Lu2Zr2O7 (P-1) (no spin) was studied in r2SCAN+rVV10, where its volume equals 14.5 Å3/atom.
As$_{2}$SeTe$_{2}$ (R$\bar{3}$m, no. 166) was studied in optB86b-vdW, where its calculated density equals 6.05 g/cm3 and its decomposition energy (negative if stable) equals -16 meV atom⁻¹.
A neutral Vac$_\text{Se}$ center in Ge$_{2}$Se$_{3}$ (R$\bar{3}$m, no. 166) was studied in r2SCAN+rVV10, where its ΔM$_{tot}$ per vacancy equals 0.00 μ_B.
Within DFT (r2SCAN), Bi$_{7}$GeO$_{48}$Ru$_{16}$ (P$\bar{3}$1m, no. 162) is found to have an E$_{f}$ of -1.16 eV per atom.
Within r2SCAN+rVV10, K$_{6}$OTe$_{2}$ (Fm$\bar{3}$m, no. 225) is found to have a shear modulus of elasticity of 10 GPa and a Young's modulus of elasticity of 24 GPa.
Within DFT (r2SCAN), Chevrel-phase BiMo$_{6}$Se$_{8}$ is found to have an E$_{f}$ of -0.55 eV per atom.
Within r2SCAN+D4, As$_{2}$Ge$_{2}$Te$_{5}$ (P$\bar{3}$m1, no. 164) is found to have an E$_{f}$ of 0.00 eV per atom.
A neutral Vac$_\text{O}$ center in CoO$_{4}$Te (P2$_{1}$/c, no. 14) (O-rich conditions) was studied in DFT (r2SCAN), where its defect formation enthalpy ΔH$_{f}$ equals 1.78 eV.